Calculated properties

Compound, Space group, Case, Functional, Remark, Result
alpha-aluminum oxide, #167, "point defect H_i, lowest-energy state along the hop path", DFT-PBEsol, not checked against measurements, "lowest principal value of the elastic dipole (positive if it expands the crystal) (charge -1, Fermi level at the valence band top) -5.2 eV; middle principal value of the elastic dipole (positive if it expands the crystal) (charge -1, Fermi level at the valence band top) 15.4 eV; highest principal value of the elastic dipole (positive if it expands the crystal) (charge -1, Fermi level at the valence band top) 15.4 eV"
IGZO, #10, "Li_Zn-Ga_Zn associate, cation-ordered structure, lowest-energy configuration for each charge state", HSEsol, not checked against measurements, lowest principal value of the elastic dipole (positive if it expands the crystal) (charge 0) -5.8 eV; middle principal value of the elastic dipole (positive if it expands the crystal) (charge 0) -4.9 eV; highest principal value of the elastic dipole (positive if it expands the crystal) (charge 0) -4.4 eV
aluminum arsenide, -, "point defect Al_As, most stable configuration of each charge state", DFT-r2SCAN, not checked against measurements, "lowest principal value of the elastic dipole (positive if it expands the crystal) (charge -1, Fermi level at the valence band top) 2.5 eV; middle principal value of the elastic dipole (positive if it expands the crystal) (charge -1, Fermi level at the valence band top) 6.4 eV; highest principal value of the elastic dipole (positive if it expands the crystal) (charge -1, Fermi level at the valence band top) 6.4 eV"
4H-silicon carbide, #186, "point defect Mg_Si, most stable configuration of each charge state", DFT-HSE06, not checked against measurements, "lowest principal value of the elastic dipole (positive if it expands the crystal) (charge -2, Fermi level at the valence band top) 9.7 eV; middle principal value of the elastic dipole (positive if it expands the crystal) (charge -2, Fermi level at the valence band top) 9.7 eV; highest principal value of the elastic dipole (positive if it expands the crystal) (charge -2, Fermi level at the valence band top) 15.8 eV"
germanium, -, "point defect N_Ge, most stable configuration of each charge state", DFT-r2SCAN, -, "lowest principal value of the elastic dipole (positive if it expands the crystal) (charge -1, Fermi level at the valence band top) -14.5 eV; middle principal value of the elastic dipole (positive if it expands the crystal) (charge -1, Fermi level at the valence band top) -14.5 eV; highest principal value of the elastic dipole (positive if it expands the crystal) (charge -1, Fermi level at the valence band top) 4.1 eV"
monoclinic hafnia, -, "point defect Lu_Hf, most stable configuration of each charge state", DFT-HSE06, not checked against measurements, "lowest principal value of the elastic dipole (positive if it expands the crystal) (charge -1, Fermi level at the valence band top) 4.4 eV; middle principal value of the elastic dipole (positive if it expands the crystal) (charge -1, Fermi level at the valence band top) 6.4 eV; highest principal value of the elastic dipole (positive if it expands the crystal) (charge -1, Fermi level at the valence band top) 10.4 eV"
θ-CuAl2, I4/mcm, Ni on Al's site, DFT-PBEsol, not checked against measurements, lowest principal value of the elastic dipole (positive if it expands the crystal) -7.8 eV; middle principal value of the elastic dipole (positive if it expands the crystal) -5.3 eV; highest principal value of the elastic dipole (positive if it expands the crystal) -1.9 eV
gallium nitride, -, "point defect N_i, most stable configuration of each charge state", DD-r2SCAN, not checked against measurements, "lowest principal value of the elastic dipole (positive if it expands the crystal) (charge +1, Fermi level at the valence band top) 12.7 eV; middle principal value of the elastic dipole (positive if it expands the crystal) (charge +1, Fermi level at the valence band top) 14.3 eV; highest principal value of the elastic dipole (positive if it expands the crystal) (charge +1, Fermi level at the valence band top) 22.7 eV"
alpha-quartz SiO2, P3221, "interstitial Na, in its lowest form at each charge", DFT-r2SCAN, not checked against measurements, "lowest principal value of the elastic dipole (positive if it expands the crystal) (charge +1, Fermi level at the valence band top) 0.8 eV; middle principal value of the elastic dipole (positive if it expands the crystal) (charge +1, Fermi level at the valence band top) 1.0 eV; highest principal value of the elastic dipole (positive if it expands the crystal) (charge +1, Fermi level at the valence band top) 8.1 eV"
ordered Hf0.5Zr0.5O2, #7, "point defect Ge_Hf, chemically ordered alloy, most stable configuration at every charge state", DFT-HSE06, not checked against measurements, lowest principal value of the elastic dipole (positive if it expands the crystal) (charge 0) -8.0 eV; middle principal value of the elastic dipole (positive if it expands the crystal) (charge 0) -3.6 eV; highest principal value of the elastic dipole (positive if it expands the crystal) (charge 0) 6.8 eV
aluminum nitride, -, "H_i-O_N associate, most stable configuration of each charge state", DFT-HSE06, not checked against measurements, lowest principal value of the elastic dipole (positive if it expands the crystal) (charge 0) 1.7 eV; middle principal value of the elastic dipole (positive if it expands the crystal) (charge 0) 1.7 eV; highest principal value of the elastic dipole (positive if it expands the crystal) (charge 0) 5.5 eV
silicon, -, "point defect Co_i, most stable configuration of each charge state", DFT-r2SCAN, the spin is unsure, lowest principal value of the elastic dipole (positive if it expands the crystal) (charge 0) 3.3 eV; middle principal value of the elastic dipole (positive if it expands the crystal) (charge 0) 3.3 eV; highest principal value of the elastic dipole (positive if it expands the crystal) (charge 0) 3.6 eV
indium phosphide, -, "point defect Ge_P, most stable configuration of each charge state", DFT-HSE06, -, lowest principal value of the elastic dipole (positive if it expands the crystal) (charge 0) 0.0 eV; middle principal value of the elastic dipole (positive if it expands the crystal) (charge 0) 5.1 eV; highest principal value of the elastic dipole (positive if it expands the crystal) (charge 0) 5.1 eV
fluorite-type CoSi2, Fm-3m, "interstitial O, in the lowest form on its migration path", DFT-PBEsol, not checked against measurements, lowest principal value of the elastic dipole (positive if it expands the crystal) 8.0 eV; middle principal value of the elastic dipole (positive if it expands the crystal) 11.8 eV; highest principal value of the elastic dipole (positive if it expands the crystal) 17.0 eV
beta-silicon nitride, -, "point defect Si_N, most stable configuration of each charge state", DFT-r2SCAN, not checked against measurements, "lowest principal value of the elastic dipole (positive if it expands the crystal) (charge +1, Fermi level at the valence band top) 3.6 eV; middle principal value of the elastic dipole (positive if it expands the crystal) (charge +1, Fermi level at the valence band top) 34.2 eV; highest principal value of the elastic dipole (positive if it expands the crystal) (charge +1, Fermi level at the valence band top) 34.2 eV"
zircon-type hafnium silicate, -, "point defect V_Si, most stable configuration of each charge state", DD-r2SCAN, a doubtful state; not checked against measurements, "lowest principal value of the elastic dipole (positive if it expands the crystal) (charge -4, Fermi level at the valence band top) 5.8 eV; middle principal value of the elastic dipole (positive if it expands the crystal) (charge -4, Fermi level at the valence band top) 7.1 eV; highest principal value of the elastic dipole (positive if it expands the crystal) (charge -4, Fermi level at the valence band top) 21.6 eV"
ruthenium, -, "V_Ru-Nb_Ru associate, lowest-energy state along the hop path", DFT-r2SCAN, a rival form or path lies close; the same calculation in PBEsol missed its lab check, lowest principal value of the elastic dipole (positive if it expands the crystal) -3.0 eV; middle principal value of the elastic dipole (positive if it expands the crystal) -1.0 eV; highest principal value of the elastic dipole (positive if it expands the crystal) 2.6 eV
wurtzite ZnO, P63mc, "Li on Zn's site next to a vacancy of Zn, in the lowest form on its migration path", DFT-PBEsol, the pair may not be bound; a rival form or path lies close; not checked against measurements, "lowest principal value of the elastic dipole (positive if it expands the crystal) (charge -3, Fermi level at the valence band top) -1.9 eV; middle principal value of the elastic dipole (positive if it expands the crystal) (charge -3, Fermi level at the valence band top) -1.7 eV; highest principal value of the elastic dipole (positive if it expands the crystal) (charge -3, Fermi level at the valence band top) -1.3 eV"
rhombohedral perovskite LAO, -, "point defect Cl_i, lowest-energy state along the hop path", DFT-HSE06, "rough, as the host's stress is far from linear; a rival form or path lies close; depends on the cell's size; not checked against measurements", "lowest principal value of the elastic dipole (positive if it expands the crystal) (charge +1, Fermi level at the valence band top) 21.2 eV; middle principal value of the elastic dipole (positive if it expands the crystal) (charge +1, Fermi level at the valence band top) 31.1 eV; highest principal value of the elastic dipole (positive if it expands the crystal) (charge +1, Fermi level at the valence band top) 49.6 eV"
monoclinic gallium(III) oxide, -, "point defect Br_O, most stable configuration of each charge state", DFT-r2SCAN, not checked against measurements, "lowest principal value of the elastic dipole (positive if it expands the crystal) (charge +1, Fermi level at the valence band top) 12.7 eV; middle principal value of the elastic dipole (positive if it expands the crystal) (charge +1, Fermi level at the valence band top) 14.5 eV; highest principal value of the elastic dipole (positive if it expands the crystal) (charge +1, Fermi level at the valence band top) 20.1 eV"
cubic diamond (carbon), -, "point defect B_i, lowest-energy state along the hop path", DFT-PBEsol, the same calculation in r2SCAN missed its lab check, "lowest principal value of the elastic dipole (positive if it expands the crystal) (charge -1, Fermi level at the valence band top) 20.2 eV; middle principal value of the elastic dipole (positive if it expands the crystal) (charge -1, Fermi level at the valence band top) 20.9 eV; highest principal value of the elastic dipole (positive if it expands the crystal) (charge -1, Fermi level at the valence band top) 62.5 eV"
cuprite copper(I) oxide, -, "H_i-V_Cu associate, most stable configuration of each charge state", DD-r2SCAN, not checked against measurements, lowest principal value of the elastic dipole (positive if it expands the crystal) (charge 0) -12.9 eV; middle principal value of the elastic dipole (positive if it expands the crystal) (charge 0) -10.8 eV; highest principal value of the elastic dipole (positive if it expands the crystal) (charge 0) -10.8 eV
C54 titanium disilicide, -, point defect Mn_Ti, DFT-r2SCAN, not checked against measurements, lowest principal value of the elastic dipole (positive if it expands the crystal) -6.3 eV; middle principal value of the elastic dipole (positive if it expands the crystal) -5.8 eV; highest principal value of the elastic dipole (positive if it expands the crystal) -4.0 eV
gallium arsenide, -, "point defect H_i, most stable configuration of each charge state", DFT-HSE06, -, "lowest principal value of the elastic dipole (positive if it expands the crystal) (charge +1, Fermi level at the valence band top) 4.6 eV; middle principal value of the elastic dipole (positive if it expands the crystal) (charge +1, Fermi level at the valence band top) 4.6 eV; highest principal value of the elastic dipole (positive if it expands the crystal) (charge +1, Fermi level at the valence band top) 8.5 eV"